First-principles data

According to DD-RSH-CAM, B<sub>2</sub>Al<sub>2</sub>NP<sub>3</sub> [C2] has a calculated band gap of 0.89 eV. According to PBEsol, InB<sub>3</sub>As<sub>2</sub>Sb<sub>2</sub> [R3m] has a density of states within about 0.2 eV of the Fermi level of 0.132 states/eV per atom. According to LDA, Ni<sub>4</sub>AgW [F-43m] has a calculated band gap of 0.00 eV. At the r2SCAN level, AlGeS<sub>2</sub> [R-3m] shows a density of 3.438 g/cm³, a mean distance to the nearest neighbour of 2.425 Å, a lattice constant a of 3.430 Å, a lattice constant c of 23.29 Å and a mean distance from the Ge site to its 2 nearest neighbours of 2.564 Å. According to optB88-vdW, Zn<sub>2</sub>RuSc [I4/mmm] has a formation energy of -0.44 eV per atom. According to r2SCAN+D3(BJ)-ATM, BaGeTeO<sub>6</sub> [P-6c2] has a static dielectric constant of 8.9. At the PBEsol level, Be2SeTe [I-42d] (+2.25% biaxial strain in the (100) plane) shows a lowest optical phonon at the zone centre (negative if imaginary) of 108.6 cm⁻¹, a mean electronic relative permittivity of 6.926 and a long-wavelength refractive index (mean over directions) of 2.632. According to LDA+SOC, PtCd2 [Fm-3m] has a formation energy of -0.15 eV per atom. At the r2SCAN+rVV10 level, Sn<sub>3</sub>HfS<sub>3</sub>Se<sub>5</sub> [P3m1] shows a volume of 24.9 Å³ per atom. At the PET-OMAD-S (machine-learned potential) level, BeCd<sub>3</sub>S<sub>2</sub>Te<sub>2</sub> [R3m] shows a bulk modulus of 52 GPa. At the PBEsol level, AlTaTiN [P-6m2] shows a formation energy of -1.05 eV per atom. At the PBEsol level, Ag<sub>4</sub>PdY [R3m] shows a lowest optical phonon at the zone centre (negative if imaginary) of 39.97 cm⁻¹. At the PET-OMat-S (machine-learned potential) level, CdRb<sub>2</sub>GeSe<sub>4</sub> [I-42m] shows a lowest optical phonon at the zone centre (negative if imaginary) of 44.23 cm⁻¹. According to r2SCAN, Ba<sub>3</sub>P<sub>2</sub>O<sub>2</sub>Se<sub>6</sub> [P-3m1] ((0001)-plane biaxial strain: +1.5%) has a lowest optical phonon at the zone centre (negative if imaginary) of -36.00 cm⁻¹, a mean electronic relative permittivity of 4.504 and a long-wavelength refractive index (mean over directions) of 2.122. According to r2SCAN+D3(BJ)-ATM, Bi<sub>2</sub>BaO<sub>4</sub> [C2/m] (4.5 GPa) has a volume of 17.2 Å³ per atom. According to LDA, Zn<sub>3</sub>Mg<sub>2</sub>Se<sub>5</sub> [R3m] has a formation energy of -0.88 eV per atom. According to PBEsol, Mn<sub>4</sub>Ni<sub>3</sub>Co [Im-3m] has a magnetic moment of 2.21 μB per atom. According to r2SCAN, NbLi<sub>3</sub>O<sub>4</sub> [I4/mmm] ((110)-plane biaxial strain: +0.75%) (remark: without LO-TO splitting) has a highest zone-center phonon of 695 cm⁻¹. At the DSH level, Ca<sub>2</sub>K<sub>2</sub>I<sub>5</sub>Br [Amm2] shows a calculated band gap of 6.16 eV. At the PBEsol level, CuTaHf<sub>2</sub> [P4/mmm] shows a volume of 18.1 Å³ per atom. At the PET-OMat-S (machine-learned potential) level, InSc<sub>2</sub>Lu<sub>2</sub>N<sub>5</sub> [R3m] shows a bulk modulus of 183 GPa. At the r2SCAN level, GaIn<sub>6</sub>P<sub>7</sub> [R3m] (remark: without LO-TO splitting) shows a highest zone-center phonon of 363 cm⁻¹. At the MACE-MPA-0 (machine-learned potential) level, Ti<sub>4</sub>W<sub>3</sub>Ta<sub>2</sub> [P-3m1] (remark: without LO-TO splitting) shows a highest zone-center phonon of 216 cm⁻¹. According to SevenNet-l3i5 (machine-learned potential), ZnCa<sub>2</sub>O<sub>3</sub> [P2<sub>1</sub>/m] has a formation energy of -2.37 eV per atom.